Simulation summary

compound; space group; case; functional; result; experiment
MgTi2Pt4Zn; R-3m; -; r²SCAN; "average Bader volume of Mg 5.0 Å3; average Bader volume of Ti 9.2 Å3; average Bader volume of Pt 22.0 Å3; average Bader volume of Zn 10.9 Å3"; -
Ba6RhPdAg2; P21/c; -; r²SCAN; "average Bader volume of Ba 36.1 Å3; average Bader volume of Rh 40.7 Å3; average Bader volume of Pd 42.0 Å3; average Bader volume of Ag 50.5 Å3"; -
tantalum(IV) oxide; No. 61; -; r²SCAN; "shear modulus G 103 GPa; Young's modulus 268 GPa; Poisson ratio 0.30; ρ_calc 10.2 g cm⁻³; inverse volume compressibility 216 GPa; universal elastic anisotropy index 1.2"; TaO2 (tetragonal, P42/mnm): density = 10 g/cm³ (298 K)
Sc6PdSi2; P-62m; -; r²SCAN; "spectral position of the reflectivity minimum 620 nm; reflectance at the dip 40 %"; -
NaSc2UO6; No. 146; -; HSE; calculated minimum direct energy gap 3.86 eV; -
Y8InSb3Te4; No. 166; -; r²SCAN+rVV10; Te 5p PDOS at E_F (states/eV/Te atom) 0.070; -
CoOs2F12; No. 2; 189Os Mössbauer spectroscopy; r²SCAN+rVV10; Os Mössbauer isomer shift with respect to the ¹⁸⁹Ir source 0.28 mm/s; -
LaFeGa2; No. 65; -; r²SCAN; density of states at the Fermi energy 0.36 per eV per atom; -